{"compound": "CSi5", "space_group": "P-6m2, #187", "method": "DFT-r2SCAN", "cell parameter a [Å]": 3.576, "length of lattice vector c [Å]": 18.07, "mass density [g/cm³]": 2.530, "mean nearest-neighbour (NN) spacing [Å]": 2.130, "shortest Si–neighbor distance in the first coordination shell [Å]": 1.926, "longest center-to-vertex distance in the Si coordination polyhedron [Å]": 2.353}
{"compound": "iron niobium telluride (FeNbTe4)", "space_group": "Pm, #6", "system": "ε_biax = +1.5% in the (001) plane", "method": "rev-vdW-DF2", "cell parameter a [Å]": 6.326, "b-axis length [Å]": 3.693, "length of lattice vector c [Å]": 12.77, "mass density [g/cm³]": 7.339, "mean nearest-neighbour (NN) spacing [Å]": 2.659, "shortest Fe–neighbor distance in the first coordination shell [Å]": 2.479}
{"compound": "Ga3AlO6", "space_group": "Cm", "system": "+0.75% uniaxial strain along [001]", "method": "DFT-PBE", "cell parameter a [Å]": 12.26, "b-axis length [Å]": 3.040, "length of lattice vector c [Å]": 5.882, "mass density [g/cm³]": 5.189, "mean nearest-neighbour (NN) spacing [Å]": 1.879, "shortest O–neighbor distance in the first coordination shell [Å]": 1.857}
{"compound": "PbCdSSe", "space_group": "R3m, #160", "method": "DFT-PBEsol", "cell parameter a [Å]": 4.073, "length of lattice vector c [Å]": 19.93, "mass density [g/cm³]": 7.495, "mean nearest-neighbour (NN) spacing [Å]": 2.813, "shortest Se–neighbor distance in the first coordination shell [Å]": 2.835, "longest center-to-vertex distance in the Se coordination polyhedron [Å]": 3.007}
{"compound": "wurtzite ZnSe", "space_group": "P63mc", "system": "+0.75% biaxial strain in the (0001) plane", "method": "DFT-PBEsol", "cell parameter a [Å]": 4.009, "length of lattice vector c [Å]": 6.510, "mass density [g/cm³]": 5.289, "mean nearest-neighbour (NN) spacing [Å]": 2.448, "shortest Zn–neighbor distance in the first coordination shell [Å]": 2.448, "longest center-to-vertex distance in the Zn coordination polyhedron [Å]": 2.451, "observed": "unstrained ZnSe (wurtzite, P63mc): a = 3.996 Å (298 K), density = 5.26 g/cm³ (300 K)"}
{"compound": "magnesium zinc nitride (Mg2ZnN2)", "space_group": "I4/mmm, #139", "method": "DFT-PBEsol", "cell parameter a [Å]": 3.125, "length of lattice vector c [Å]": 12.14, "mass density [g/cm³]": 3.980, "mean nearest-neighbour (NN) spacing [Å]": 1.959}
{"compound": "Al3NP2", "space_group": "P3m1, #156", "method": "DFT-PBE", "cell parameter a [Å]": 3.634, "length of lattice vector c [Å]": 9.012, "mass density [g/cm³]": 2.527, "mean nearest-neighbour (NN) spacing [Å]": 2.144, "shortest P–neighbor distance in the first coordination shell [Å]": 2.295, "longest center-to-vertex distance in the P coordination polyhedron [Å]": 2.362}
{"compound": "GdGa3B4O12", "space_group": "R32", "method": "PBE+U", "cell parameter a [Å]": 9.575, "length of lattice vector c [Å]": 7.582}
{"compound": "Mo4S3Se3Te2", "space_group": "Pm, #6", "method": "PBE+D3(BJ)", "cell parameter a [Å]": 5.681, "b-axis length [Å]": 3.281, "length of lattice vector c [Å]": 12.71, "mass density [g/cm³]": 6.817, "mean nearest-neighbour (NN) spacing [Å]": 2.489, "interaxial angle β in the conventional cell [degrees]": 90.01}
{"compound": "lithium iron cobalt oxide (Li4Fe3CoO8)", "space_group": "R-3m, #166", "system": "[0001] axis strained uniaxially by +0.5%", "method": "DFT-PBEsol", "cell parameter a [Å]": 5.764, "length of lattice vector c [Å]": 14.47, "mass density [g/cm³]": 4.572, "mean nearest-neighbour (NN) spacing [Å]": 2.000, "shortest Co–neighbor distance in the first coordination shell [Å]": 1.936, "longest center-to-vertex distance in the Co coordination polyhedron [Å]": 1.936}
{"compound": "AuInSSe", "space_group": "R3m", "system": "at 6 GPa", "method": "DFT-PBE", "cell parameter a [Å]": 3.863, "length of lattice vector c [Å]": 18.57, "mass density [g/cm³]": 8.775, "mean nearest-neighbour (NN) spacing [Å]": 2.686, "shortest In–neighbor distance in the first coordination shell [Å]": 2.689, "longest center-to-vertex distance in the In coordination polyhedron [Å]": 2.787}
{"compound": "ordered GaTe0.25Se0.75", "space_group": "P3m1, #156", "method": "rVV10", "cell parameter a [Å]": 3.931, "length of lattice vector c [Å]": 16.28, "mass density [g/cm³]": 4.904, "mean nearest-neighbour (NN) spacing [Å]": 2.524, "shortest Te–neighbor distance in the first coordination shell [Å]": 2.656, "longest center-to-vertex distance in the Te coordination polyhedron [Å]": 2.656}